First-principles data

tetragonal AlBP$_{2}$ (space group P$\bar{4}$m2) / GW (G₀W₀@PBE) / calculated VBM–CBM gap: 1.38 eV
(010) C54 TiSi$_{2}$ surface (space group Fddd), film 4.1 angstroms in thickness / DFT (PBE) (remark: doubtful: it includes the strain energy of another functional's geometry) / surface energy γ: 1.95 J m-2
TiCrN2 (space group P4/mmm), (110) surface, 6.2 Å film / DFT (PBEsol) / density of states N(E) averaged over approximately E$_{F}$ ± 0.2 eV: 0.515 states/eV per atom / spin polarization near the Fermi level: 42.82 % / largest single-site spin moment (m$_{max}$): 2.684 Bohr magnetons
cubic intermetallic TiCoBi (space group F$\bar{4}$3m) / HSEsol / calculated minimum direct energy gap: 2.162 eV